With r²SCAN+rVV10, we obtain for sodium promethium holmium selenide (Na2PmHoSe4) [P2/m] an energy spacing of the two uppermost valence bands of 0.00 eV.